Calculated properties

compound; symmetry; system; theory; remark; result
Nb4N3; I4/mmm; Ga migration by the vacancy mechanism, on Nb's site, paired with a vacancy of Nb, rich limits set by the pure elements or spontaneous vacancies, ignoring other compounds; PBEsol on r2SCAN geometries; "the same calculation in r2SCAN missed its lab check; diffusion in real samples may be far faster"; "activation energy of diffusion with equilibrium vacancies, Nb-rich 5.41 eV; activation energy of diffusion with equilibrium vacancies, N-rich 3.37 eV"
nitrogen vacancy near the interface of (1-100)-oriented GaN with Si3N4; -; distance to interface 2 = 5.2 Å, in a-Si3N4, Si coordination number 3; HSE06; one site in one model; "total spin magnetic moment (q = -1) 0.00 Bohr magnetons; nearest Si–Si spacing across the vacancy for q = -1 2.32 angstrom"
amorphous In-Zn oxide (In:Zn = 1:5); -; "O atom (bonded to 4 Zn; 3.88 Å from the defect) at an O vacancy (charge 0; the missing O was bonded to 1 In and 3 Zn; nearest metals Zn at 1.6 Å, Zn at 2.1 Å, Zn at 2.3 Å, In at 2.6 Å and Zn at 3.3 Å)"; HSE06 on r2SCAN geometries; "such values missed their lab check; a learned potential made the glass"; electric quadrupole coupling constant C_Q of the O-17 nucleus -3.02 MHz
O on C's site with added H near the interface of nitrided SiO2 on the polar faces of 4H-SiC; -; nitrided SiO2/4H-SiC interface 1 (Si face, (0001)), 6.8 Å into the 4H-SiC; HSE06; "one site in one model; the passivant doesn't stay bonded at the defect"; total spin magnetic moment (q = -1) 0.00 Bohr magnetons